compound & symmetry & system & method & remark & volume [Å³/atom] \\
\hline
Hf8W & No. 139 & - & PET-OMAD-S (machine-learned potential) & - & 20.8 \\
SrCoPdO6 & No. 162 & ε_[0001] = +2%, uniaxial & GGA-PBEsol & doubtful & 13.0 \\
HgMg2SeTe2 & No. 21 & - & GGA-PBEsol & - & 27.8 \\
MnFe3N4 & No. 7 & - & r2SCAN meta-GGA & - & 9.4 \\
Mg2PbH6 & No. 162 & - & GGA-PBEsol & - & 12.4 \\
Co5Al4Ge & P4/mmm & - & MACE-MPA-0 (machine-learned potential) & - & 11.6 \\
Zr4NiGa & No. 124 & at p = 6 GPa & SevenNet-l3i5 (machine-learned potential) & - & 18.8 \\
Pt5S & No. 12 & - & WC & - & 15.4 \\
ZrHgS2 & No. 166 & - & PET-OMAD-S (machine-learned potential) & - & 23.6 \\
NiCu2Sn4 & No. 166 & biaxially strained by -4.5% in the (0001) plane & r2SCAN meta-GGA & - & 18.6 \\
IrCo3Al4 & P4/mmm & - & GGA-PBEsol & - & 11.8 \\
CS2 & No. 136 & at p = 4 GPa & r²SCAN+D3(BJ) & - & 20.3 \\
KTaF6 & No. 132 & - & HSE06 hybrid DFT & - & 17.6 \\
Bi2AsSe2 & No. 12 & at p = 6 GPa & PET-OMAD-S+D3(BJ) (machine-learned potential) & - & 22.9 \\
ordered HfPtS1.5Se2.5 & No. 156 & at p = 8 GPa & MACE-MPA-0+D3(BJ) (machine-learned potential) & - & 19.2 \\
LaMgAl4 & No. 216 & - & r2SCAN meta-GGA & - & 20.7 \\